Calculated properties

We ran ωB97M-V//ωB97X-D3(BJ) on the gas-phase dissociation PH(NEt2)2 → PH(NEt2) + NEt2 (remark: not checked against measurements) and found that its dissociation energy at 0 K is 2.82 eV.
We ran ωB97M-V//ωB97X-D3(BJ) on the gas-phase dissociation SeMe(OSiMe3) → Se(OSiMe3) + CH3 (remark: not checked against measurements) and found that its dissociation energy at 0 K is 2.55 eV.
We ran CCSD(T)//ωB97X-D3(BJ) on the gas-phase dissociation CuCp(OH) → Cu(OH) + Cp (remark: not checked against measurements) and found that its dissociation energy at 0 K is 2.25 eV.
When gas-phase SnCl3(OSiH3) fragmenting into SnCl2(OSiH3) and atomic chlorine is calculated with CCSD(T)//ωB97X-D3(BJ) (remark: not checked against measurements), the dissociation energy at 0 K is 3.64 eV.